First-principles data

Calculations on the recoil ejection of WO from the surface of initially bare W(110), then modified (added O: 3.5 per nm²) (kick along the outward normal to the group WO as a whole with ligands that it shared with its neighbours, which has 10 W-W and 2 O-W bonds to the surface and whose W lies 1.15 Å below the highest atom, 0.85 nm² cell at 0 K, one trajectory after a recoil of 11.77 eV) with r2SCAN molecular dynamics yield an emission angle with respect to the normal at the moment the tungsten escapes the surface of 42 °, a parallel kinetic energy E$_{∥}$ of W on clearing the surface of 0.20 eV, a substrate kinetic energy as the tungsten atom escapes from the surface of 0.90 eV and a largest slab-atom displacement at the moment the ejected W comes clear of 0.43 Å. With r2SCAN molecular dynamics, we obtain for the recoil ejection of HfCl from the surface of aminated monoclinic HfO2(001), with 3.8 bridging NH2 and 3.8 bridging OH per nm², then modified (added HCl: 1.9 per nm²) (kick along the outward normal to the group HfCl as a whole with ligands that it shared with its neighbours, which has 6 Hf-O and 1 Cl-Hf bonds to the surface and whose Hf lies 3.18 Å below the highest atom, 1.06 nm² cell at 0 K, one trajectory after a recoil of 25.11 eV) (remark: may be off, as the trajectory didn't conserve energy well) a polar angle of the HfCl(OH)$_{3}$ flight direction upon escape from the surface of 28 °, a tangential translational energy of the HfCl(OH)$_{3}$ fragment as it breaks free of the surface of 0.26 eV, a kinetic energy of the HfCl(OH)$_{3}$ group about its centre of mass as it comes free of 2.00 eV, a slab KE as the HfCl(OH)$_{3}$ fragment clears the surface of 6.06 eV and a largest displacement of any substrate atom when the HfCl(OH)$_{3}$ fragment breaks free of the surface of 3.40 Å. Calculations on the recoil ejection of SiF from the surface of rearranged form of amorphous SiO2 with F (kick along the outward normal to the group SiF as a whole, which has 3 Si-O bonds to the surface and whose Si lies 1.22 Å below the highest atom, 1.45 nm² cell at 0 K, one trajectory after a recoil of 23.14 eV) with r2SCAN molecular dynamics (remark: a learned potential made the glass) yield a polar angle of the SiFO flight direction upon escape from the surface of 47 °, a tangential translational energy of the SiFO fragment as it breaks free of the surface of 0.97 eV, a kinetic energy of the SiFO group about its centre of mass as it comes free of 1.70 eV, a slab KE as the SiFO fragment clears the surface of 5.97 eV and a largest displacement of any substrate atom when the SiFO fragment breaks free of the surface of 1.60 Å.